With HSE06-D3(BJ)//r²SCAN+rVV10, we obtain for the etch step (*O)Si(CH3)3 + HCl(g) → *OH + SiCl(CH3)3(g) (HCl breaking the last Si-O back bond) on SiO2(101) surface in the α-cristobalite phase with a silanol number of 4.9 OH/nm² (single silanols) (1.63 nm² cell) (remark: not checked against measurements) a ΔE_ads prior to reaction (< 0 when bound) of -0.26 eV, an energy of reaction for infinitely separated reactants and products of 0.30 eV, a reaction energy from separated reactants to adsorbed products of -0.27 eV and an E_des of the gaseous product of 0.57 eV.
Calculations on the reaction Si2H6(g) → Si2H5* + H* (dissociative adsorption) at the two atoms of one dimer (bare Si and bare Si) on bare Si(001)-(2×1) surface, biaxial strain +3.0% (2.51 nm² cell) with r²SCAN+rVV10 (remark: not checked against measurements) yield an adsorption energy of the reactant before it reacts (negative values mean binding) of -0.62 eV and a product energy referenced to the separated reactants of -2.58 eV.